{"formula": "Ca2Mo3As3", "sg": "P-6m2", "xc": "r²SCAN", "d_NN(Mo–Mo) [Å]": 2.65, "shortest Mo–As distance [Å]": 2.71, "shortest Ca–As distance [Å]": 2.89}
{"formula": "MnTa2S6", "sg": "P-1", "xc": "r²SCAN+rVV10", "shortest Ta–S distance [Å]": 2.30, "shortest Mn–S distance [Å]": 2.49}
{"formula": "PtAc2RaO5", "sg": "P4/mbm, tetragonal", "xc": "r²SCAN", "shortest Pt–O distance [Å]": 2.03, "shortest Ac–O distance [Å]": 2.44, "shortest Ra–O distance [Å]": 3.02}
{"formula": "EuCl2F", "sg": "C2/c, monoclinic", "xc": "r²SCAN", "shortest Eu–F distance [Å]": 2.22, "shortest Eu–Cl distance [Å]": 2.84}